| compound | symmetry | system | method | remark | result |
|---|---|---|---|---|---|
| Al2SbAs | P-4m2 | - | an optimally tuned hybrid (PBE-based, with a spin-orbit correction) | - | calculated excess of the least direct gap over the band gap, by the optimally tuned hybrid 0.00 eV |
| Ra2P | #166 | - | r2SCAN+D4 | - | exfoliation energy 31.4 meV/Å²; exfoliation energy without the dispersion term 28.3 meV/Å² |
| YHf2Re6 | I41/amd | (001) surface | DFT-r2SCAN | - | surface energy 2.68 J/m² |
| CuBe3 | #115 | - | DFT-r2SCAN | - | volume 8.7 Å³ per atom |
| GaAlP2 | #160 | - | DFT-r2SCAN | - | net magnetic moment 0.00 μB per atom |
| PbCe8Cu2O20 | #88 | - | DFT-r2SCAN | - | formation energy -3.00 eV per atom |
| γ-indium monoselenide | - | - | G0W0 from r2SCAN (with r2SCAN's spin-orbit coupling added) | - | calculated least direct gap by G0W0 with spin-orbit coupling 1.41 eV; calculated excess of the least direct gap over the band gap by G0W0 with spin-orbit coupling 0.00 eV |
| NaHf4Nb6Sn4C8 | P2/m | - | DFT-r2SCAN | - | bulk modulus 101 GPa |
| VRu8Si7 | #221 | - | DFT-r2SCAN | - | bulk modulus 279 GPa |
| NaB13C2 | #74 | (011) surface plane | DFT-r2SCAN | - | surface energy 3.13 J/m² |
| SrAg2SiTe4 | I-42m | - | DFT-r2SCAN | - | net magnetic moment 0.00 μB per atom |
| Ir2CuB2 | #164 | slab: large | DFT-r2SCAN | +0.99 eV on another face | adsorption energy of H2O less that of NH3 by r2SCAN 0.67 eV |
| Ca20Si8O33(CO3)3 | P1 | - | DFT-HSE06 | - | calculated band gap 4.21 eV |
| Sr5Sn2P6 | #55 | (100) surface plane | DFT-r2SCAN | - | surface energy 0.56 J/m² |
| K3Zn2(OH)2F5 | C2 | - | DFT-r2SCAN | - | formation energy -2.28 eV per atom |
| Ba2ZnGaAsO3 | #14 | - | an optimally tuned hybrid with spin-orbit coupling | - | calculated band gap 1.47 eV |